Computed values

SevenNet-0+D3(BJ) (machine-learned potential) run on hafnium zirconium titanium sulfide HfZrTi2S8 (Cmm2, No. 35) finished: lowest optical phonon frequency at Γ (imaginary shown as negative) = -65.52 1/cm
MACE-MPA-0 (machine-learned potential) run on LaMn2SbBi (P3m1, No. 156) finished: lowest optical phonon frequency at Γ (imaginary shown as negative) = 55.25 1/cm
vdW-DF-C09 run on lead titanium oxide PbTiO3 (P4mm, No. 99), (001) plane strained biaxially by +3.6%, remaining dimensions unchanged finished: lowest optical phonon frequency at Γ (imaginary shown as negative) = -158.3 1/cm
PBE run on indium aluminum nitride InAlN2 (P3m1, No. 156), under an applied pressure of 6 GPa finished: lowest optical phonon frequency at Γ (imaginary shown as negative) = 140.1 1/cm